Simulation summary

1. SnSiO4 [Cmmm], -0.75% biaxial strain in the (001) plane: rigid-ion Morse (force field) E(ε) − E(0) 1.768 meV per atom, average of the two in-plane principal stresses (tension taken as positive) -3.772 GPa
2. ZnMg [P6₃/mmc], +2% isotropic strain within the (0001) plane: PBEsol (remark: doubtful) E(ε) − E(0) 4.386 meV per atom
3. GaIn₂As₃ [P3m1], +4.5% isotropic strain within the (0001) plane: PET-OMat-S+D3(BJ) (machine-learned potential) E(ε) − E(0) 36.17 meV per atom, average of the two in-plane principal stresses (tension taken as positive) 4.494 GPa
4. InGa2PAs2 [P3m1], +3% uniaxial strain along [11-20]: PET-OMat-S (machine-learned potential) E(ε) − E(0) 5.459 meV per atom, σ_uniaxial (tensile > 0) 2.373 GPa
5. Ni₃CoO₄ [Cmmm], uniaxial [001] strain of +3%, laterally clamped: rigid-ion Morse (force field) E(ε) − E(0) 8.065 meV per atom, σ_uniaxial (tensile > 0) 8.947 GPa
6. 4H-zinc sulfide, -1.5% isotropic strain within the (0001) plane: PBE+D3(BJ) E(ε) − E(0) 3.566 meV per atom, average of the two in-plane principal stresses (tension taken as positive) -2.215 GPa
7. TiSi [Cmmm], +2% uniaxial strain along [100]: PBEsol (remark: doubtful) E(ε) − E(0) 1.810 meV per atom
8. wurtzite aluminum nitride, uniaxial [112̄0] strain of -2.4%, laterally clamped: PET-MAD-S 1.6 (machine-learned potential) E(ε) − E(0) 7.237 meV per atom, σ_uniaxial (tensile > 0) -9.641 GPa
9. NiRb₂Te₂ [Immm], uniaxial [010] strain of +2%: AM05 E(ε) − E(0) 1.080 meV per atom, σ_uniaxial (tensile > 0) 0.521 GPa
10. Sn₇Si₅ [P3m1], -2% isotropic strain within the (0001) plane: GFN1-xTB (tight binding) E(ε) − E(0) 5.732 meV per atom, average of the two in-plane principal stresses (tension taken as positive) -1.478 GPa
11. gamma-nickel orthosilicate, -1.2% isotropic strain within the (111) plane: MACE-MPA-0 (machine-learned potential) E(ε) − E(0) 3.855 meV per atom, average of the two in-plane principal stresses (tension taken as positive) -5.478 GPa
12. CuAu-I AlGaAs₂, +1% isotropic strain within the (001) plane: SCAN E(ε) − E(0) 1.746 meV per atom, average of the two in-plane principal stresses (tension taken as positive) 1.173 GPa
13. SnGe₂O₆ [C2/c], +0.5% isotropic strain within the (001) plane: PBEsol E(ε) − E(0) 0.361 meV per atom, average of the two in-plane principal stresses (tension taken as positive) 0.783 GPa
14. ZnAuLa₂ [P4/mmm], +0.8% isotropic strain within the (001) plane: PET-OMat-S (machine-learned potential) E(ε) − E(0) 0.728 meV per atom, average of the two in-plane principal stresses (tension taken as positive) 0.548 GPa
15. CdZnSeTe [P3m1], (112̄0) in-plane biaxial strain of +2%, no out-of-plane cell relaxation: PET-OMAD-S (machine-learned potential) E(ε) − E(0) 7.672 meV per atom, average of the two in-plane principal stresses (tension taken as positive) 2.090 GPa
16. trigonal Te [P3221], +2.4% uniaxial strain along [0001]: SevenNet-l3i5+D3(BJ) (machine-learned potential) (remark: doubtful: it relaxed to a cell whose proportions differ from the given one's by over 8%) E(ε) − E(0) 0.142 meV per atom, σ_uniaxial (tensile > 0) 0.062 GPa
17. manganese telluride [P6₃/mmc], -1.5% isotropic strain within the (0001) plane: CHGNet 0.3.0 (machine-learned potential) E(ε) − E(0) 2.178 meV per atom, average of the two in-plane principal stresses (tension taken as positive) -0.905 GPa
18. wurtzite indium antimonide, +0.75% [0001]/[112̄0] shear strain: PBE+D3(BJ) E(ε) − E(0) 0.093 meV per atom, shearing stress 0.112 GPa
19. Sn₂Si₃Ge₅ [I4̄m2], -1.2% isotropic strain within the (001) plane: MACE-MPA-0 (machine-learned potential) E(ε) − E(0) 1.749 meV per atom, average of the two in-plane principal stresses (tension taken as positive) -0.969 GPa
20. orthorhombic NiGe [Pnma], +4.5% shear strain between [100] and [010]: PET-MAD-S 1.6 (machine-learned potential) E(ε) − E(0) 9.009 meV per atom, shearing stress 4.829 GPa
21. Al3InN4 [Cm], +1.5% uniaxial strain along [010], other dimensions held: PET-OMat-S (machine-learned potential) E(ε) − E(0) 2.602 meV per atom, σ_uniaxial (tensile > 0) 4.565 GPa
22. TaWMo2Si8 [I-4m2], +3% biaxial strain in the (001) plane, other dimensions held: PBE E(ε) − E(0) 34.39 meV per atom, average of the two in-plane principal stresses (tension taken as positive) 12.43 GPa
23. Ti₄C₃N [Pm3̄m], -0.8% isotropic strain within the (001) plane: GFN1-xTB (tight binding) E(ε) − E(0) 1.756 meV per atom, average of the two in-plane principal stresses (tension taken as positive) -4.058 GPa
24. ZnMgO₂ [Pmma], (100) in-plane biaxial strain of +2%, no out-of-plane cell relaxation: PBE+D3(BJ) E(ε) − E(0) 8.288 meV per atom, average of the two in-plane principal stresses (tension taken as positive) 5.827 GPa